Simulation summary

Crystal & Symmetry & Case & Functional & Result \\
\hline
Mo1 Ru1 Ta1 Ti1 & P4mm, No. 99 & Ru-99 Moessbauer spectrometry & r²SCAN & isomer shift against Ru metal (Ru) -0.02 mm/s; quadrupole coupling (Ru) -0.43 mm/s; field gradient Vzz (Ru) -5.60 ×10²¹ V/m²; field gradient's asymmetry (Ru) 0.00 \\
Ce1 Pd1 Se3 Tl1 & P2_1/m, No. 11 & - & r2SCAN+rVV10 & volume 27.6 Å³/atom \\
Pt1 Ru2 Ta1 & P4/mmm, No. 123 & - & r²SCAN & nearest neighbours (Ru–Pt) 2.75 Å; nearest neighbours (Ta–Ru) 2.75 Å \\
Mg1 Se8 V4 & C2/m, No. 12 & - & r²SCAN & field gradient Vzz (Mg) -0.62 ×10²¹ V/m²; field gradient's asymmetry (Mg) 0.39; quadrupole coupling size (Mg) 2.99 MHz; highest NQR line (Mg) 0.872 MHz \\
Ag1 Zn3 Zr4 & P4/mmm, No. 123 & - & r²SCAN & field gradient Vzz (Zr) 1.02 ×10²¹ V/m²; field gradient's asymmetry (Zr) 0.62; quadrupole coupling size (Zr) 4.34 MHz; highest NQR line (Zr) 1.22 MHz; field gradient Vzz (Ag) -0.01 ×10²¹ V/m² \\
B1 Se3 Te4 Y8 & R-3m, No. 166 & - & r2SCAN+rVV10 & colour CIELAB (L*) 58; colour CIELAB (a*) 10; colour CIELAB (b*) 5; colour CIELAB (C*) 11 \\
Bi1 O8 Sc1 V2 & P-3m1, No. 164 & - & r²SCAN & electrons per atom (filled shells, V 3d) 2.9; band centre from the valence band top (filled shells, V 3d) -3.27 eV; electrons per atom (filled shells, O 2p) 4.8; band centre from the valence band top (filled shells, O 2p) -2.35 eV \\
CeCoCl6 & P-1 & - & r2SCAN+U+rVV10 & magnetic moment 0.00 μB/atom \\
Pd1 Te2 & Cmc2_1, No. 36 & - & r2SCAN+rVV10 & width of hyperbolic range 0.00 eV; mean interband ε2 from 800 to 2500 nm 46 \\
Ir1 Nb6 Ti12 & R-3, No. 148 & - & r²SCAN & absorption of a small sphere in water (400 to 700 nm) 11 μm²/μm³; absorption of a small sphere in water (700 to 1350 nm) 3.1 μm²/μm³ \\
Co1 La2 Zn16 & R3m, No. 160 & - & r²SCAN & magnetic moment 0.00 μB/atom \\
B1 Fe1 H2 O10 P2 Sr1 & C2/c, No. 15 & - & r2SCAN+U & field gradient Vzz (Sr) -1.97 ×10²¹ V/m²; field gradient's asymmetry (Sr) 0.80; quadrupole coupling size (Sr) 14.6 MHz; highest NQR line (Sr) 2.30 MHz; field gradient Vzz (Fe) 1.53 ×10²¹ V/m²; field gradient's asymmetry (Fe) 0.79 \\